Simulation summary

At the r2SCAN level, Ti interstitial migration in zinc blende boron nitride (q=+2) (remark: this method missed its lab check) shows an activation energy for 3D migration of 1.13 eV. According to HSE06, H migration by the interstitial mechanism in Si2N2O (space group Cmc21) (orthorhombic, charge -1) has an E_m along [0 1 0] of 0.92 eV. According to r2SCAN, P interstitial migration in monoclinic hafnium oxide (q=+5) (remark: this method missed its lab check) has an energy barrier for diffusion within the (1 0 0) plane of 2.34 eV. At the HSE06 level, Co interstitial migration in aluminum arsenide (q=+1, unpaired electrons: 2) shows an activation energy for 3D migration of 0.81 eV. At the r2SCAN level, Zr interstitial migration in rhombohedral lanthanum aluminate (space group #167) (q=+4) (remark: In r2SCAN a form with the displaced host atom further from the guest, or the host further rearranged, lies up to 0.5 eV below the lowest compact form) shows a migration barrier for 3D diffusion of 3.02 eV. At the HSE06 level, Mn interstitial migration in bixbyite yttrium oxide (space group #206) (q=+2, unpaired electrons: 5) shows a migration barrier for 3D diffusion of 0.71 eV. At the RPA+ on HSE06's orbitals level, the Sc–vacancy pair moving on the In sublattice in indium phosphide (q=-3) (remark: this method missed its lab check) shows an activation energy for 3D migration of 1.63 eV. At the r2SCAN level, Cl interstitial migration in zircon-type hafnium silicate (space group #141) (q=-1) (remark: In r2SCAN a form with the displaced host atom further from the guest, or the host further rearranged, lies up to 0.6 eV below the lowest compact form) shows an E_m along [0 0 1] of 0.08 eV and a three-dimensional diffusion barrier (upper limit) of 0.25 eV.